Computed values

Within HISS, a two-dimensional structure of ordered In₀.₈₇₅Ga₀.₁₂₅Se (R3m) (2 layers) (remark: doubtful) is found to have an EA of 4.29 eV.

Within HISS, the (010) surface of Au2Al (Cmc21) (4.4 Å film) is found to have a calculated band gap E_g of 0.00 eV. As measured, bulk Au2Al (phase not stated) has a band gap of 0 eV (metallic, no gap).

Within PET-OMat-S (machine-learned potential), the (1 1 0) TiV₅ surface (C2/m) (10.9 Å film) is found to have a surface energy of 2.30 J m-2.

P substituting for S (next to 2 Mg and 2 Zn) in MgZn5S3Se3 (Cm) (11.1% P) was studied in TASK, where its net μ_spin per cell equals 1 μ_B and its maximum spin magnetic moment on a single atom equals 0.267 μ_B.

Sr₂Ru₂O₇ (I4₁/amd) was studied in PBEsol+DMFT, where its maximum dynamically screened moment of a d shell in the paramagnetic state equals 1.478 μ_B and its largest instantaneous d-shell moment m_inst equals 2.133 μ_B.

Within r2SCAN meta-GGA, a neutral calcium vacancy in CaRh₂B₂ (Fddd) (30-atom cell) is found to have an electronic density of states near the Fermi level (within about 0.4 eV) of 0.205 states/eV per atom.

the (1 1 0) Li₂UBr₆ surface (C2/m) (11.4 Å film) was studied in DFT (PBEsol), where its E_vac − E_VBM equals 5.04 eV.

Within HISS, FeSc2SiGe (Imm2) is found to have a calculated band gap E_g of 0.00 eV.